crystal & space group & case & theory & remark & result \\
\hline
InAlPAs & P-4m2 & - & DFT (r2SCAN) & - & shear modulus (Hill average) 38.95 GPa; Young's modulus (Hill average) 99.18 GPa; elastic constant C11 133.7 GPa; elastic constant C12 30.31 GPa; elastic constant C13 55.33 GPa \\
Zr$_{2}$N$_{2}$Te & P6$_{3}$/mmc & -1% (0001) biaxial strain & DFT-PBEsol & - & volume 16.1 Å³ per atom \\
Ta$_{2}$RhAl$_{3}$ & P6$_{3}$/mmc & - & SevenNet-l3i5 (machine-learned potential) & - & bulk modulus 164 GPa \\
InAl$_{3}$P$_{2}$Sb$_{2}$ & Cm & - & SevenNet-0 (machine-learned potential) & without LO-TO splitting & top optical phonon 367 cm⁻¹ \\
Zn$_{4}$SiGeO$_{8}$ & F-43m & - & DFT-PBEsol & - & longitudinal speed of sound in a polycrystal 7.038 km/s; transverse speed of sound in a polycrystal 3.485 km/s; elastic Debye temperature 540.6 K \\
SrPt5 & P6/mmm & +2.4% biaxial strain in the (10-10) plane & DFT (r2SCAN) & - & lowest optical phonon at the zone centre (negative if imaginary) 55.55 cm⁻¹ \\
Mn$_{3}$ZnS$_{2}$Te$_{2}$ & Pm & - & PBEsol+DMFT & - & largest lasting moment of a d shell in the paramagnet 4.825 μB; largest instantaneous moment of a d shell 4.843 μB \\
La$_{3}$Fe$_{2}$Au$_{2}$ & C2/m & - & PET-OMat-S (machine-learned potential) & - & energy of formation -0.40 eV per atom \\
La3SnO & Pm-3m & +1.6% biaxial strain in the (001) plane, other dimensions held & DFT-PBEsol & - & density of states within about 0.2 eV of the Fermi level 1.007 states/eV per atom; energy relative to the unstrained cell 7.144 meV/atom; mean in-plane stress, positive in tension 2.737 GPa \\
VSe$_{2}$ & Pbca & fixed HfSe$_{2}$ cell & DFT-PBEsol & - & calculated band gap 0.00 eV \\
PbTe & P6$_{3}$/mmc & -2.4% (11-20) biaxial strain & DFT (r2SCAN) & - & energy relative to the unstrained cell 8.364 meV/atom; mean in-plane stress, positive in tension -1.560 GPa \\
MgScGa$_{2}$ & P4/mmm & - & DFT-PBEsol & - & lowest optical phonon at the zone centre (negative if imaginary) 115.8 cm⁻¹ \\
Hf$_{4}$PtCo & P4/mmm & - & hybrid DFT (HSE06) & - & volume 19.0 Å³ per atom \\
ScSi$_{2}$NbO$_{8}$ & I-4m2 & - & DFT (r2SCAN) & - & bulk modulus 232 GPa \\
Cs3SO4F & P-43m & - & DFT-PBEsol & - & bulk modulus 26 GPa \\
In$_{2}$AlGaS$_{2}$TeSe & Pm & - & DFT (LDA) & - & energy of formation -0.52 eV per atom \\
AgCdHgGaTe$_{4}$ & I-4 & - & mTASK & - & hole mass (harmonic mean over directions) 0.214 m_e \\
yuanjiangite (AuSn) & - & +1% uniaxial deformation along [11-20] & LAK & - & density of states within about 0.2 eV of the Fermi level 0.308 states/eV per atom; mean Fermi velocity 11.77 10⁵ m/s \\
LaLuNSeF & C2/m & - & DFT (r2SCAN) & - & volume 20.4 Å³ per atom \\
Na$_{2}$BiSbSe$_{4}$ & P2/m & - & DFT (r2SCAN) & - & energy of formation -0.79 eV per atom \\
PdNiSi2 & P4/mmm & - & DFT (r2SCAN) & - & energy of formation -0.20 eV per atom \\
SnNi$_{3}$Ge$_{2}$ & P6/mmm & - & MS0 & - & density of states within about 0.2 eV of the Fermi level 0.556 states/eV per atom \\
SrCu$_{2}$Te$_{2}$ & I4/mmm & - & PET-MAD-S 1.6+D3(BJ) (machine-learned potential) & - & energy of formation -0.75 eV per atom \\
In$_{4}$GaPAs$_{4}$ & Imm2 & -0.8% uniaxial deformation along [010] & DFT-PBEsol & - & energy relative to the unstrained cell 0.424 meV/atom; uniaxial stress, positive in tension -0.632 GPa \\